{"compound": "(001)-oriented Hf2N3Y2 surface", "space_group": "No. 12", "system": "slab thickness = 16.4 Å", "method": "HSE06", "E_vac − EF [eV]": 3.74}
{"compound": "La8Sb5Te", "space_group": "No. 82", "system": "Vac_{Sb} (q = 0) (site 2 of 2), 28-site supercell", "method": "LDA", "DOS within ~0.4 eV of EF [states/eV per atom]": 1.072}